First-principles data

Formula	System	Functional	Remark	Result
polar Pca2₁ phase of HfO₂ with 6.25 cat.% Ce	cell relaxed to zero stress, single Hf₃₀Ce₂O₆₄ SQS, all units switched together through Pbcm, oxygen penetrating the cation planes	GGA-PBEsol	not checked against measurements	transition-state energy for polarization switching, relative to the initial polar state 164.2 meV per formula unit; relative energy of the reversed state (initial state = 0, dopants not redistributed) -0.1 meV per formula unit; half of the polarisation reversal 2P_s along the c-axis 69.3 μC/cm²
wurtzite GaN with Gd on 8.33% of the cation sites	(0001) film at +1% biaxial strain, one quasi-random Ga44Gd4N48 cell, lowest unconstrained path found for polarization reversal in 48 formula units	r2SCAN+rVV10	not checked against measurements	transition-state energy for polarization switching, relative to the initial polar state 95.2 meV per formula unit
wurtzite AlN with Zn on 6.25% of the cation sites and Mo on 2.08% of the cation sites	stress-free, one quasi-random Al44Zn3MoN48 cell, lowest unconstrained path found for polarization reversal in 48 formula units	GGA-PBEsol	not checked against measurements	transition-state energy for polarization switching, relative to the initial polar state 79.8 meV per formula unit
wz-AlN with a cation-site Lu concentration of 33.3%	(0001) film, in-plane biaxial strain -2%, a single quasi-random Al₃₂Lu₁₆N₄₈ configuration, best (lowest) unconstrained path found for reversing P in 48 f.u.	r2SCAN+rVV10	not checked against measurements	transition-state energy for polarization switching, relative to the initial polar state 51.8 meV per formula unit
polar Pca2₁ phase of ZrO₂ with 6.25 cat.% Ge	(001) film, -3% biaxial strain, Zr₃₀Ge₂O₆₄ SQS cell, homogeneous polarization switching via Pbcm with O crossing the cation planes	r2SCAN+rVV10	not checked against measurements	transition-state energy for polarization switching, relative to the initial polar state 98.7 meV per formula unit; relative energy of the reversed state (initial state = 0, dopants not redistributed) 0.3 meV per formula unit; half of the polarisation reversal 2P_s along the c-axis 72.3 μC/cm²
ZrO₂ in the polar orthorhombic Pca2_1 structure doped with Si at 3.12% of cation sites and containing uncompensated O vacancies at 1.56% of O sites	cell relaxed to zero stress, single Zr₃₁SiO₆₃ SQS, lowest-energy polarization inversion path found with no imposed uniformity, 32 f.u.	r2SCAN+rVV10	not checked against measurements; may be too low; the saddle is unconfirmed; a path that begins at a vacancy wasn't tried	transition-state energy for polarization switching, relative to the initial polar state 59.7 meV per formula unit
Al-doped ferroelectric orthorhombic HfO₂ (Pca2_1) with 12.5% of the cations substituted, the dopants clustered on neighboring sites and charge-compensating vacancies on 3.12% of the O sites	homogeneous switching, Pca2_1 → Pbcm → Pca2_1 with O crossing the cation planes, stress-free Hf₂₈Al₄O₆₂ cell	HSE06 on r2SCAN+rVV10 geometries	not checked against measurements	transition-state energy for polarization switching, relative to the initial polar state 201.9 meV per formula unit
wz-AlN with a cation-site Ga concentration of 83.3%	cell relaxed to zero stress, single Ga₄₀Al₈N₄₈ SQS, lowest-energy polarization inversion path found with no imposed uniformity, 48 f.u.	r²SCAN	not checked against measurements	transition-state energy for polarization switching, relative to the initial polar state 111.2 meV per formula unit
ZrO₂:Al (Pca2₁, 6.25% cation-site substitution, 1.56% of O sites vacant for charge balance)	(001) film, in-plane biaxial strain -1%, a single quasi-random Zr₃₀Al₂O₆₃ configuration, best (lowest) unconstrained path found for reversing P in 32 f.u.	DFT-LDA	not checked against measurements	transition-state energy for polarization switching, relative to the initial polar state 41.1 meV per formula unit
Hf₀.₅Zr₀.₅O₂:B (Pca2₁, 6.25% cation-site substitution, 1.56% of O sites vacant for charge balance)	cell relaxed to zero stress, single Hf₁₅Zr₁₅B₂O₆₃ SQS, lowest-energy polarization inversion path found with no imposed uniformity, 32 f.u.	DFT-LDA	not checked against measurements	transition-state energy for polarization switching, relative to the initial polar state 69.8 meV per formula unit
wurtzite GaN with 6.25% Mg on the cation sublattice compensated by V_N on 2.08% of N sites	cell relaxed to zero stress, single Ga₄₅Mg₃N₄₇ SQS, lowest-energy polarization inversion path found with no imposed uniformity, 48 f.u.	GGA-PBEsol	not checked against measurements	transition-state energy for polarization switching, relative to the initial polar state 94.2 meV per formula unit
Hf₀.₅Zr₀.₅O₂ in space group Pca2₁ (No. 29)	Hf₁₆Zr₁₆O₆₄ SQS (one configuration), (001) film strained biaxially by 0%, collective polarization reversal, o-t-o path	HSE06 on r2SCAN+rVV10 geometries	not checked against measurements	transition-state energy for polarization switching, relative to the initial polar state 61.9 meV per formula unit
wurtzite Al₀.₇₅Sc₀.₂₅N co-doped with Mg on 4.17% of cation sites and O on 4.17% of anion sites	cell relaxed to zero stress, single Al₃₄Sc₁₂Mg₂N₄₆O₂ SQS, lowest-energy polarization inversion path found with no imposed uniformity, 48 f.u.	r2SCAN+rVV10	not checked against measurements	transition-state energy for polarization switching, relative to the initial polar state 73.0 meV per formula unit
wz-AlN with a cation-site Sc concentration of 27.1%	(0001) film, in-plane biaxial strain +1%, a single quasi-random Al₃₅Sc₁₃N₄₈ configuration, best (lowest) unconstrained path found for reversing P in 48 f.u.	DFT-LDA	not checked against measurements	transition-state energy for polarization switching, relative to the initial polar state 63.4 meV per formula unit
polar orthorhombic (Pca21) HfO2 with Lu on 6.25% of the cation sites and Nb on 6.25% of the cation sites	stress-free, one quasi-random Hf28Lu2Nb2O64 cell, uniform polarization reversal with oxygen crossing the cation planes, through Pbcm	r2SCAN+rVV10	not checked against measurements	transition-state energy for polarization switching, relative to the initial polar state 158.6 meV per formula unit; relative energy of the reversed state (initial state = 0, dopants not redistributed) 0.9 meV per formula unit; half of the polarisation reversal 2P_s along the c-axis 67.7 μC/cm²
wz-AlN with a cation-site Sc concentration of 37.5%	0 GPa, one Al₃₀Sc₁₈N₄₈ quasirandom supercell, spatially uniform +P to −P switching through P6_3/mmc	r²SCAN	not checked against measurements; probably an upper bound	transition-state energy for polarization switching, relative to the initial polar state 72.6 meV per formula unit
wurtzite Al0.67Sc0.33N with B on 16.7% of the cation sites	(0001) film at +1% biaxial strain, one quasi-random Al24Sc16B8N48 cell, uniform polarization reversal through the layered hexagonal structure	DFT-LDA	not checked against measurements	transition-state energy for polarization switching, relative to the initial polar state 178.7 meV per formula unit; relative energy of the reversed state (initial state = 0, dopants not redistributed) 55.0 meV per formula unit
polar Pca2₁ phase of ZrO₂ with 6.25 cat.% Ti	(001) film, -1% biaxial strain, Zr₃₀Ti₂O₆₄ SQS cell, homogeneous polarization switching via Pbcm with O crossing the cation planes	r2SCAN+rVV10	not checked against measurements	transition-state energy for polarization switching, relative to the initial polar state 113.6 meV per formula unit; relative energy of the reversed state (initial state = 0, dopants not redistributed) 0.1 meV per formula unit; half of the polarisation reversal 2P_s along the c-axis 66.1 μC/cm²
cation–anion codoped Pca2₁ ZrO₂ (Al on 12.5% of cation sites, F on 6.25% of anion sites)	stress-free, single Zr₂₈Al₄O₆₀F₄ special quasirandom structure, collective polarization reversal through the nonpolar tetragonal intermediate	HSE06 on r2SCAN+rVV10 geometries	not checked against measurements; the polar phase is strongly distorted; a more distorted form of the stress-free polar phase is lower	transition-state energy for polarization switching, relative to the initial polar state 33.9 meV per formula unit
HfO₂:Mg (Pca2₁, 3.12% cation-site substitution, 1.56% of O sites vacant for charge balance)	Hf₃₁MgO₆₃ SQS (one configuration), (001) film strained biaxially by +1%, collective polarization reversal, o-t-o path	r²SCAN	not checked against measurements; the tetragonal structure is distorted	transition-state energy for polarization switching, relative to the initial polar state 65.9 meV per formula unit; relative energy of the reversed state (initial state = 0, dopants not redistributed) 8.9 meV per formula unit; half of the polarisation reversal 2P_s along the c-axis 44.9 μC/cm²
polar orthorhombic HfO₂ (space group Pca2_1) with 3.12% of the cations replaced by Gd and 3.12% by Nb	cell relaxed to zero stress, single Hf₃₀GdNbO₆₄ SQS, lowest-energy polarization inversion path found with no imposed uniformity, 32 f.u.	r2SCAN+rVV10	not checked against measurements	transition-state energy for polarization switching, relative to the initial polar state 58.1 meV per formula unit
HfO₂ in the polar orthorhombic Pca2_1 structure doped with Si at 3.12% of cation sites and containing uncompensated O vacancies at 1.56% of O sites	cell relaxed to zero stress, single Hf₃₁SiO₆₃ SQS, lowest-energy polarization inversion path found with no imposed uniformity, 32 f.u.	HSE06 on r2SCAN+rVV10 geometries	not checked against measurements; the saddle is unconfirmed; a path that begins at a vacancy wasn't tried	transition-state energy for polarization switching, relative to the initial polar state 46.0 meV per formula unit
polar orthorhombic (Pca2_1) HfO₂, La on 6.25% of cation sites, Ce on 3.12% of cation sites, compensating O vacancies on 1.56% of O sites	cell relaxed to zero stress, single Hf₂₉La₂CeO₆₃ SQS, all units switched together through Pbcm, oxygen penetrating the cation planes	HSE06 on r2SCAN+rVV10 geometries	not checked against measurements	transition-state energy for polarization switching, relative to the initial polar state 174.8 meV per formula unit
ZrO₂ in space group Pca2₁ (No. 29)	(001) film, εxx = εyy = -2%, lowest unconstrained switching pathway found, 32 f.u. switched	DFT-LDA	not checked against measurements; the path passes a structure below both polar states	transition-state energy for polarization switching, relative to the initial polar state 29.5 meV per formula unit